Calculated properties

## ordered BaGa3.5Al0.5 (P-4m2)
r2SCAN results
imaginary part of the dielectric constant due to interband transitions at 3 eV: 18
imaginary part of the dielectric constant due to interband transitions at 5 eV: 5.7